## the gas-phase dissociative electron attachment e⁻ + HfCl3(NH3) → HfCl2(NH3) + Cl⁻
r2SCAN-D4//ωB97X-D3(BJ) results
remark: not checked against measurements
minimum energy thermochemically required for the reaction at 0 K: 1.92 eV

## amorphous In-Ga-Zn oxide (In:Ga:Zn = 3:1:2), Ga atom (bonded to 4 O at 1.81 to 1.88 Å) (the lower in coupling of 2 such), defect-free, quenched sample 7
HSE06 on r2SCAN geometries results
remark: such values missed their lab check; a learned potential made the glass
C_Q(⁷¹Ga): 11.9 MHz

## amorphous InGaZnO4 quenched at 270 K/ps, O atom (bonded to 3 Ga and 1 Zn; 3.10 Å from the defect) at interstitial H (charge -1; as a hydroxyl; nearest metals Zn at 2.5 Å, Ga at 2.8 Å, In at 2.9 Å, Zn at 3.0 Å and Ga at 3.1 Å)
HSE06 on r2SCAN geometries results
remark: such values missed their lab check; a learned potential made the glass; metals trap two of the electrons, and in HSE06 such forms are almost never as stable as charge +1; includes a lasting rearrangement of the glass
¹⁷O C_Q: 3.56 MHz

## near-surface B out-diffusion in tetragonal MoSi2(112) (Si-terminated), 1.2 B atoms/nm², from the lowest-energy site at a depth of 2.15–4.3 Å to the lowest-energy site within 2.15 Å below the surface
BEEF-vdW + harmonic transition-state theory on rescaled rev-vdW-DF2 geometries and vibrations results
remark: not checked against measurements; a lower route may have been missed
common logarithm of the first-order rate constant (s⁻¹) at 200 °C: -1.1
common logarithm of the first-order rate constant (s⁻¹) at 300 °C: 1.4
common logarithm of the first-order rate constant (s⁻¹) at 400 °C: 3.1

## bare (110) face of tungsten, full inhibitor layer of phenylphosphonic acid (bound by PhPO3H2 → PC6H6O3* + ½ H2), grafting density 2.0 molecules/nm², 1.48 nm² simulation cell
rev-vdW-DF2//r2SCAN+rVV10 results
remark: r2SCAN+rVV10 missed its lab check on layers' densities and losses
mean reaction energy, ΔE_rxn, per molecule: -4.73 eV
reaction energy for re-adsorption of the most weakly bound molecule: -4.44 eV

## monoclinic HfO2 [P21/c], F on O's site next to interstitial F, charge +1, spin 1/2, on the O site with 3 Hf at a mean 2.08 Å, about C1 symmetry, nucleus: F with 3 Hf at 2.15 to 2.43 Å and 1 F at 2.29 Å, part of the defect, 3.69 Å from the atom with the most spin
PBEsol on HSE06 geometries results
remark: a lower, rearranged state exists
spin density integrated over the atom's Voronoi cell: 0.001 electrons

## amorphous SiO2 with 4.1 OH per nm², reaction CCTBA → Co2(CO)5(C6H10)* + CO (CCTBA = dicobalt hexacarbonyl tert-butylacetylene), 1.45 nm² cell
HSE06-D3(BJ)//r2SCAN+rVV10 results
remark: r2SCAN+rVV10 missed its lab check on barriers; a lower path may exist; its electronic state is in doubt; one patch of a glass that a learned potential made; the saddle may be that of another motion; the slab has a lower form
activation energy from the adsorbed state: 1.60 eV
energy of the transition state with respect to the separated reactants: 0.44 eV

## wurtzite GaN with 8.33% Li and 8.33% Nb on the cation sublattice, σ = 0, single SQS configuration, Ga40Li4Nb4N48
r2SCAN+rVV10 results
remark: not checked against measurements
clamped static relative permittivity perpendicular to the c axis: 11.14
clamped static relative permittivity along the c axis: 16.08

## reaction Ru(CH2CHCHCH2)(PhEt)* → Ru(CH2CHCHCH2)* + PhEt* on Ru(0001) precovered with 3.8 NH per nm², 1.59 nm² cell, PhEt: ethylbenzene
optB88-vdW//rev-vdW-DF2 results
remark: the same calculation in rev-vdW-DF2 missed its lab check on clean surfaces' barriers; the top lies below the separated reactants or products
activation barrier relative to the adsorbed reactant: -0.03 eV
E_TS relative to the gas-phase reactant: -2.06 eV

## In3AlAs4 [P-43m], S on As's site, an ordered alloy, with the pure elements as reservoirs
HSE06 results
remark: not checked against measurements
formation energy with the Fermi level at midgap: -0.74 eV
thermodynamically stable charge state at E_F = E_VBM + E_g/2: 1 e
charge-state +1 formation energy (E_F at the VB maximum): -1.26 eV

## non-crystalline Al2O3 with 7.2 surface OH groups per square nanometer, bis(ethylbenzene)molybdenum adsorbed on a full inhibitor layer of acetic acid (bound by AcOH + OH* → C2H3O2* + H2O; 5.4 per nm²), 1.11 nm² surface unit cell
r2SCAN+rVV10 results
remark: not checked against measurements; one patch of a glass that a learned potential made; the reference layer relaxed to a lower form; the slab has a lower form
energy of molecular adsorption, with negative values meaning bound: -0.80 eV

## the reaction Hf(CH3)2(Cp)* → Hf(CH3)(Cp)* + CH3* on Si-terminated HfSi(210) (axes b < c < a)
harmonic transition-state theory on r2SCAN+rVV10//rev-vdW-DF2 results
remark: the same calculation in rev-vdW-DF2 missed its lab check on barriers
base-10 logarithm of the forward reaction rate constant in s⁻¹ at 200 °C: 3.7
base-10 logarithm of the forward reaction rate constant in s⁻¹ at 300 °C: 5.3
base-10 logarithm of the forward reaction rate constant in s⁻¹ at 400 °C: 6.4
log10 of the reverse rate coefficient in s⁻¹ per surface site at 300 °C, for unit coverages of the reacting species: 8.7

## polar o-Hf0.5Zr0.5O2 co-doped on the cation sublattice with La (6.25%) and Ta (6.25%), σ = 0, single SQS configuration, Hf14Zr14La2Ta2O64
r2SCAN+rVV10 results
effective coordination of Ta atoms: 6.5
mean Ta bond length: 2.044 angstrom
effective coordination of O atoms: 3.3
mean O bond length: 2.137 angstrom

## HCl adsorbed on hydroxylated anatase TiO2(001) with 4.7 × 10¹⁴ terminal OH per cm², associative (non-dissociative) adsorption at 0.78 nm⁻²
r2SCAN+rVV10 results
remark: the real surface's reconstruction is left out
sum of the net atomic Bader charges over the adsorbate: -0.03 e
vacuum level shift upon adsorption: 0.47 eV

## ScCl3 + Al(C2H5)3 → Sc(C2H5)Cl2 + Al(C2H5)2Cl (gas-phase ligand exchange)
collision-limit rate theory on CCSD(T)//ωB97X-D3(BJ) results
remark: not checked against measurements; no saddle was found, and the real rate may be far lower; the pair may be trapped as a complex
upper-bound log₁₀[k_∞(100 °C)/(cm³ molec⁻¹ s⁻¹)]: -11.7
upper-bound log₁₀[k_∞(200 °C)/(cm³ molec⁻¹ s⁻¹)]: -11.0
upper-bound log₁₀[k_∞(300 °C)/(cm³ molec⁻¹ s⁻¹)]: -10.6
upper-bound log₁₀[k_∞(400 °C)/(cm³ molec⁻¹ s⁻¹)]: -10.3

## gas-phase DI process e⁻ + Si(SiH3)F3 → 2e⁻ + SiF3⁺ + SiH3
PBE0-D3(BJ)//ωB97X-D3(BJ) results
remark: not checked against measurements
minimum energy thermochemically required for the reaction at 0 K: 12.66 eV